With transition-state theory on ωB97M-V//r²SCAN+rVV10, we obtain for tricarbonyl(trimethylenemethane)ruthenium adsorbed on a full inhibitor layer of (dimethylamino)trimethylsilane (bound by SiMe3(NMe2) + H* → SiC3H9* + C2H7N; 2.7 per nm²) on amorphous Al2O3 film surface with an areal OH density of 7.2/nm² (1.11 nm² cell) (remark: not checked against measurements; one patch of a glass that a learned potential made; the slab has a lower form; with estimated vibrations) a Arrhenius activation energy of molecular desorption (250 °C) of 0.60 eV, a log10 of the rate constant of molecular desorption in s⁻¹ (150 °C) of 10.4, a log10 of the rate constant of molecular desorption in s⁻¹ (250 °C) of 11.8 and a log10 of the rate constant of molecular desorption in s⁻¹ (350 °C) of 12.7.

With r²SCAN+rVV10 on r²SCAN geometries, we obtain for brittle cleavage along a (111) sheet of S solutes occupying Cu lattice sites in cubic Cu in Fm-3m, cubic (4.52 S per nm² or 1 per 4 primitive cells of the plane, neutral cell, cut between atomic planes 2.06 Å apart) (remark: not checked against measurements) a change in the rigid work of separation per S atom (from the pure crystal's) of -1.39 eV, a peak traction (in rigid separation, estimated at r2SCAN's peak opening) of 16.9 GPa and a relative change in the peak traction (from the pure crystal's, estimated at r2SCAN's peak opening) of -29.9 %.

With HSE06 on r²SCAN+rVV10 geometries, we obtain for Lu in place of Ga at the 180° domain wall on (10-10) in wurtzite GaN (the zigzag inversion boundary IDB*, charge 0, one defect per 99 Å² of wall) (remark: not checked against measurements) a binding energy to the wall (positive if they attract) of 0.096 eV and a size of its energy difference between the two domains of 0.000 eV.

With r²SCAN-D4//ωB97X-D3(BJ), we obtain for the reaction CH3CO(g) + e⁻ → CO(g) + CH3⁺(g) + 2e⁻ (parent molecule: acetyl radical) (remark: not checked against measurements) a thermochemical threshold energy at 0 K of 10.81 eV.

Calculations on the reaction GeH2(g) + H* → GeH3* (insertion in a surface bond) at a surface Si atom on H-covered Si(001)-2×1 (2.36 nm² cell) with RPBE//r²SCAN+rVV10 (remark: not checked against measurements) yield an adsorption energy before reaction (negative if bound) of -0.33 eV and a reaction energy (from the separated reactants to the product) of -1.66 eV.

Calculations on orthorhombic ScRuSi ((100) top surface, current in that plane and perpendicular to [010], single crystal with fully diffuse surfaces) with r²SCAN + a Boltzmann size-effect model (remark: not checked against measurements; its bulk resistivity comes from a calculation that missed its lab check) yield a thin-film resistivity at 295 K (5 nm thick) of 76.4 μΩ cm, a thin-film resistivity at 295 K (10 nm thick) of 72.4 μΩ cm and a thin-film resistivity at 295 K (20 nm thick) of 70.5 μΩ cm.

With transition-state theory on rev-vdW-DF2//r²SCAN+rVV10, we obtain for the reaction Ru(chd)(CO)3 → Ru(chd)(CO)2* + CO* (Ru(chd)(CO)3 = tricarbonyl(1,3-cyclohexadiene)ruthenium) at a full inhibitor layer of pyridine (bound by pyridine → pyridine*; 2.5 per nm²) on bare Ru(0001) (1.57 nm² cell, gas at 10 Pa) (remark: not checked against measurements; from a constrained structure, not a true saddle; the inhibitors move aside, over an unknown barrier; the rate leaves out the wait in a deeper state, so may be far too fast; the top may be a constrained point on the way into the layer; with estimated vibrations) a log10 of the net rate per site in s⁻¹, ignoring competing reactions (150 °C) of -13.0, a log10 of the net rate per site in s⁻¹, ignoring competing reactions (250 °C) of -11.2 and a log10 of the net rate per site in s⁻¹, ignoring competing reactions (350 °C) of -10.0.

With rev-vdW-DF2, we obtain for MoO(HCl)(NH)Cl3/β-Mo2N(001) (mixed Mo/N termination) (remark: this method missed its lab check; some starts fell apart, so it may be short-lived) a formation energy (against Mo(s), HCl(g), NH3(g), H2O(g) and H2(g)) of -5.24 eV.

Calculations on a single H substituting for one O in amorphous In–Ga oxide of composition In:Ga = 1:5 (charge +1, with H bonded to Ga at 1.55 Å, and 2.49 Å from the nearest O) with r2SCAN meta-GGA (remark: a learned potential made the glass; this method's wavenumbers just missed their lab check) yield a highest harmonic wavenumber of H of 1937 cm-1 and a Bader charge of H of -0.41 e.

Calculations on the surface dissociation step CH3F* + * → CH3* + F* on Co/Si-terminated CoSi(100) with r²SCAN+rVV10//rev-vdW-DF2 (remark: the same calculation in rev-vdW-DF2 missed its lab check; the slab's lower magnetic state isn't used) yield an activation barrier from the adsorbed reactant of 0.93 eV and an energy of the transition state relative to the gas-phase reactant of 0.44 eV.

With ωB97X-D3(BJ), we obtain for gaseous WBr6⁺ (doublet, rearranged, cation of: tungsten hexabromide) a zero-point energy of 0.148 eV, a lowest harmonic wavenumber of 33 cm-1 and a highest harmonic wavenumber of 346 cm-1.

With r²SCAN on HSE06 geometries, we obtain for a defect pair of a vacancy on the Zn sublattice and Zn-site Cu (V_Zn–Cu_Zn) in zincite (ZnO) (charge 0, spin 3/2, about C1 symmetry, nucleus: O with 1 Cu at 1.82 Å and 2 Zn at 1.95 Å, 1.82 Å from the atom with the most spin) (remark: another electronic state than HSE06's; sensitive to the k-mesh) a quadrupole coupling eQVzz/h of ¹⁷O of -3.44 MHz and a net spin on the atom (in its Voronoi cell) of 0.376 electrons.

With HSE06 ΔSCF on HSE06+D3(BJ) geometries, we obtain for a Hf atom (bonded to 5 O at 1.93 to 2.43 Å and 1 S at 2.94 Å; 1.4 Å into the amorphous HfO2 from the interface) in a stack of a-HfO2-coated WS2 monolayer (remark: atoms' shifts narrowly missed their lab check; one small model of the interface; the frozen core made Hf's shifts 21% too large in test molecules) a core-level Hf 4f binding-energy shift (relative to the mean line inside the amorphous HfO2) of -0.14 eV.

Calculations on Al on Ga's site with added F near the interface of amorphous Al2O3 on amorphous InGaZnO4 (0.4 Å into the amorphous InGaZnO4 from interface 1) with r2SCAN meta-GGA (remark: one site in one model; a metastable level in HSE06; the glass itself may hold the carrier; includes a wider rearrangement of the stack; the same calculation in HSE06 missed its lab check) yield a transition level above valence band of amorphous InGaZnO4 (+1/0) of 1.00 eV and a transition level above valence band of amorphous InGaZnO4 (0/-1) of 0.18 eV.

Calculations on the aqueous oxidation of the Ge-Ge bond of GeH3-GeH3 (a cluster model of germanium) by HO2⁻ (3 further explicit waters, etchant at 1 mol/L, one-step oxidation) with ωB97M-V/C-PCM//B3LYP-D4 (remark: this method missed its lab check; probably too high, as this functional overestimates saddles with a long O-O bond) yield a Gibbs energy of the transition state relative to the separated reactants (2 Ge-O bonds form, Ge-Ge breaks, O-O breaks and H transfer, 25 °C) of 114.0 kJ/mol.

Calculations on a top Cu atom (originally bonded to 4 Cl) carrying 2 NMe3 on (001) surface of CuCl2 (1.67 nm² cell) with r²SCAN+rVV10 (remark: a lower magnetic state may exist; a state may be metastable) yield a Bader charge of the Cu atom of 0.98 e, a total Bader charge of the ligands of 0.37 e, an outward displacement of the Cu atom of 3.63 Å, a length of the Cu atom's shortest bond to the surface of 2.31 Å and a number of the Cu atom's remaining bonds to the surface of 1.